formula; system; method; remark; result
gas-phase dissociative ionization e⁻ + SiMe2(vinyl) → SiMe2 + C2H3⁺ + 2 e⁻; -; CCSD(T)//ωB97X-D3(BJ); not checked against measurements; thermodynamic threshold (T = 0 K) 11.70 eV
gas-phase reaction MgCpI → MgCp + I; -; a collision-limit estimate on ωB97M(2)//PBE0-D3(BJ); not checked against measurements; "log10 of an upper bound on the high-pressure rate constant in s⁻¹ at 200 °C -20.7; log10 of an upper bound on the high-pressure rate constant in s⁻¹ at 300 °C -14.2; log10 of an upper bound on the high-pressure rate constant in s⁻¹ at 400 °C -9.7"
a-In–Ga–Zn–O with cation ratio In:Ga:Zn = 1:4:1; "Ga atom (neighbours O at 1.87, 1.88, 1.97 and 2.00 Å; nearest metal Ga at 2.94 Å; 4.05 Å from the defect) with the most spin in its sphere at an O vacancy holding one H (charge 0; as H on metal; the missing O was bonded to 1 In, 2 Ga and 1 Zn; nearest metals Ga at 1.8 Å, Zn at 2.1 Å, In at 2.3 Å, Ga at 2.5 Å and Ga at 3.5 Å)"; DFT (r2SCAN); "not checked against measurements; a learned potential made the glass; it may ionize in a larger cell; this method's Ga and In couplings were 30 to 70% too small in two measured radicals; the isotropic part lacks core polarization; this form is never the stable one in HSE06"; "⁶⁹Ga isotropic HFC constant 2434 MHz; principal hyperfine parameter A_ii(⁶⁹Ga), smallest by absolute value 2380 MHz; ⁶⁹Ga hyperfine principal value (intermediate in magnitude) 2382 MHz; ⁶⁹Ga hyperfine principal value (largest in magnitude) 2540 MHz"
hydroxylated monoclinic ZrO2(-111), with 4.5 bridging OH per nm²; full inhibitor layer of bis(dimethylamino)dimethylsilane (bound by SiMe2(NMe2)2 + H* → SiC4H12N* + C2H7N), 1.33 nm² cell, 2.3 molecules per nm²; r2SCAN+rVV10; -; "absolute energy of the slab's highest occupied level (vs. vacuum) -5.80 eV; conduction-band edge of the slab with respect to the vacuum level -1.52 eV"
loss of one Br atom from adsorbed SiBrCH3 to the surface, forming SiCH3* and Br*, on Si-terminated TiSi2 (C54) (111); -; r2SCAN+rVV10//rev-vdW-DF2; not checked against measurements; ΔE_r (each adsorbed species calculated separately) 0.07 eV
α-quartz silica; silicon-site vacancy, charge -1, spin 1/2, about C1 symmetry, nucleus: O with 2 Si at 1.60 to 1.78 Å, part of the defect, 3.0 Å from the atom with the most spin; r2SCAN on HSE06 geometries; "this charge is never the stable one; in a test radical the isotropic part was over 25% off the all-electron value"; "isotropic part of the ¹⁷O hyperfine tensor 0.18 MHz; b(¹⁷O) in A∥ = a + 2b -0.48 MHz"
Si vacancy on the Hf/Si-terminated (110) surface of FeB-type HfSi; ideal bulk termination; PBEsol + transition-state theory with r2SCAN vibrations; "the same calculation in r2SCAN missed its lab check on pure metals' adatoms; a lower path may exist; another, rearranged cut of this plane is lower; this ideal face wouldn't be stable in equilibrium"; "log10 of the defect diffusivity along [001] in cm²/s at 300 °C -22.1; lg(δD) for surface mass transport parallel to [001], δD in cm³/s, T = 100 °C, stoichiometric crystal -70.6; lg(δD) for surface mass transport parallel to [001], δD in cm³/s, T = 300 °C, stoichiometric crystal -48.8; lg(δD) for surface mass transport parallel to [001], δD in cm³/s, T = 400 °C, stoichiometric crystal -42.8"
amorphous Al2O3 with 7.2 OH/nm²; "reaction O-H* + MoCl5 → O-MoCl4* + HCl at a full inhibitor layer of pivalic acid (bound by tBuCOOH + OH* → C5H9O2* + H2O; 3.6 per nm²), less one molecule per cell,, 10 Pa gas pressure, 1.11 nm² cell"; transition-state theory on r2SCAN+rVV10; "not checked against measurements; from a constrained structure, not a true saddle; one patch of a glass that a learned potential made; the slab has a lower form; the true top may be higher; with estimated vibrations"; "log10(ν / s⁻¹) of the reaction out of the adsorbed state at 400 °C 10.3; log10(k/s⁻¹) from the adsorbed state at 400 °C 2.8"
bare Mo(110); "surface Mo atom (bonded to 10 Mo, and to O of the adsorbate; 0.1 Å above the adsorbate-free surface's top heavy atom; one of 2 alike) beside intact adsorbed CO2, coverage 0.89 per nm²"; RPBE ΔSCF on r2SCAN+rVV10 geometries; at best metastable, as a reacted form is lower; "binding energy E_b of the molybdenum 3d5/2 level with respect to the Fermi energy after calibration to one experimental line 227.85 eV; Mo 3d5/2 BE shift from the substrate signal -0.05 eV"
tetragonal rutile tin dioxide; selenium substituting for oxygen; r2SCAN with HSE06 band edges; the host's gap may be too narrow; "trap level E_t − E_v (+/0) 1.50 eV; trap depth E_c − E_t (+/0) 1.35 eV"
fcc Ir(111) with a thin melt-quenched SiO2 overlayer; layer areal density 38 atoms/nm², average of 2 samples, 102 Å² in-plane cell; LAK + Boltzmann transport; "the same calculation in r2SCAN missed its lab check; a learned potential made the layer"; "diffuse scattering fraction 1 - p (0 for specular scattering) 0.845; (ρ − ρ_bulk)·d per surface of a thick film 5.00 μΩ cm nm"
Si_Ni defect 2.1 Å beneath the Al/Ni-terminated (110) surface of NiAl; -; rev-vdW-DF2; -; "signed vertical distance of Si above the clean slab's top atoms -1.78 Å; shift of Si from its lattice site 0.39 Å; nearest-neighbor Si–Ni distance 2.46 Å; nearest-neighbor Si–Al distance 2.55 Å; Bader charge on Si -1.15 e; maximum relaxation distance of any host atom 0.42 Å"
antipolar orthorhombic Pbca Hf0.5Zr0.5O2 with a lutetium cation fraction of 12.5% and a compensating oxygen-vacancy concentration of 3.12% of O sites; stress-free, Hf14Zr14Lu4O62 SQS supercell, one configuration; DFT (r2SCAN); not checked against measurements; "pseudocubic short-axis length 5.074 Å; intermediate pseudocubic lattice parameter 5.121 Å; largest of the three pseudocubic cell lengths 5.244 Å"
wurtzite Al0.83Sc0.17N with compensating vacancies on 4.17% of the cation sites and compensating vacancies on 4.17% of the N sites; stress-free, one quasi-random Al38Sc8N46 cell; DFT (r2SCAN); the same calculation in r2SCAN+rVV10 missed its lab check; electromechanical coupling coefficient k_t² 15.3 %
reaction TiCl(NH3)(g) + e⁻ → Ti(NH3)⁺(g) + Cl⁻(g) + e⁻; -; PBE0-D3(BJ)//ωB97X-D3(BJ); "not checked against measurements; a ground state's spin is unsure"; thermodynamic threshold (T = 0 K) 6.60 eV
dissociation of adsorbed SiBrCl into SiCl* and Br* on Si-terminated Mo3Si(110); -; optB88-vdW//rev-vdW-DF2; the same calculation in rev-vdW-DF2 missed its lab check; energy barrier for the surface reaction from the adsorbed initial state 0.28 eV